HSE12s predicts that a (110)-oriented tetragonal Au₄Ag₄Sn surface [No. 139] (film thickness 12.6 Å) has a calculated band gap of 0.0 eV.
rVV10 predicts that the (010) surface of Sc3NiZn2 [Cmmm] (13.7 Å film) has a calculated band gap of 0.0 eV.
HSEsol gives a (112̄0)-oriented trigonal RbLiPbCl₆ surface [No. 149] (film thickness 6.6 Å) a calculated band gap of 3.1 eV.
r²SCAN+D3(BJ)-ATM gives Rb3TiCl6 [R-3] a calculated band gap of 0.8 eV.
vdW-DF3-opt1 predicts that a (110)-oriented cubic BaB₆ surface [No. 221] (film thickness 6.0 Å) has a calculated band gap of 0.0 eV.
GGA-PBEsol gives the (10-10) surface of Hf2CrB6 [P6/mmm] (4.6 Å film) a calculated band gap of 0.0 eV.
LDA gives rhombohedral HgIn₄P₄S [No. 160] a calculated band gap of 0.2 eV.
HISS predicts that the (110) surface of Mg4ZnSn3 [P4/mmm] (6.8 Å film) has a calculated band gap of 0.0 eV.
HISS+SOC gives monoclinic Ni₂CuTeS₅ [No. 8] a calculated band gap of 0.0 eV.
HISS gives CaScCuSe3 [P21/m] a calculated band gap of 1.6 eV.
HSE12s predicts that a (101)-oriented tetragonal CoPt surface [No. 129] (film thickness 10.0 Å) has a calculated band gap of 0.0 eV. As measured, bulk CoPt (phase not stated) has a band gap of 0 eV (metallic, no gap).
HSE predicts that tetragonal Tm₂Pd₂In [No. 127] has a calculated band gap of 0.0 eV.
HSE predicts that a (010)-oriented monoclinic ordered In₀.₆Ga₀.₄As₀.₈Sb₀.₂ surface [No. 8] (film thickness 4.2 Å) has a calculated band gap of 2.1 eV.
HSE gives a (100)-oriented tetragonal BaAu₃Si surface [No. 107] (film thickness 9.3 Å) a calculated band gap of 0.0 eV.
HSE predicts that tetragonal Al₂MoO₆ [No. 136] has a calculated band gap of 2.3 eV.
GGA-PBEsol predicts that tetragonal TaPd₉InGa [No. 139] has a calculated band gap of 0.0 eV.
r²SCAN gives Nb2AgF12 [P-1] a calculated band gap of 0.0 eV.
TPSSh gives rhombohedral Cs₂K₂ZnBi₂ [No. 166] a calculated band gap of 1.1 eV.
WC gives a (110)-oriented antifluorite Li₂S surface (film thickness 12.0 Å) a calculated band gap of 3.5 eV.
HSE predicts that tetragonal SrMg₂PtIn [No. 107] has a calculated band gap of 0.0 eV.
r²SCAN+rVV10 gives rhombohedral Sr₂NH [No. 166] a calculated band gap of 2.1 eV.
HISS+SOC predicts that a (100)-oriented tetragonal VHfTaC₃ surface [No. 107] (film thickness 6.3 Å) has a calculated band gap of 0.0 eV.
HISS gives monoclinic W₂Mo₂Co [No. 8] a calculated band gap of 0.0 eV.
HSE gives orthorhombic Al₃In₃P₂As₃Sb [No. 25] a calculated band gap of 1.3 eV.
HSE06+D3(BJ) predicts that an atomically thin sheet of monoclinic Ta₂CrS₅Se [No. 8] (1 layer thick) has a calculated band gap of 0.0 eV.
HSE gives the (010) surface of Y6PtZn5 [Cmmm] (22.3 Å film) a calculated band gap of 0.0 eV.
LDA (VWN) gives an atomically thin sheet of rhombohedral HfTeHI [No. 160] (2L) a calculated band gap of 0.6 eV.
HSE gives orthorhombic Zr₃SnN [No. 63] a calculated band gap of 0.0 eV.
HSE predicts that a (001)-oriented tetragonal IrIn₂O₆ surface [No. 136] (film thickness 9.8 Å) has a calculated band gap of 1.2 eV.
HSE gives the (11-20) surface of Cd3HgZnS5 [R3m] (4.1 Å film) a calculated band gap of 2.9 eV.
HSE gives a (101̄1)-oriented hexagonal CaMg₆Zn₆ surface [No. 191] (film thickness 4.2 Å) a calculated band gap of 0.0 eV.
N12-SX predicts that trigonal SrLaCu₂Sb₂ [No. 164] has a calculated band gap of 0.0 eV.